gamma-Sr2GeSe4 by r2SCAN → ρ_calc 4.54 g/cm3, energy above the lowest-energy combination of other phases -16 meV per atom, cohesive energy 4.02 eV/atom [experiment: density 4.66 g/cm³ (orthorhombic, calculated from lattice parameters)]
Ti2CuSi2 (C2/m), (112) surface by r2SCAN → specific surface energy 1.88 J m-2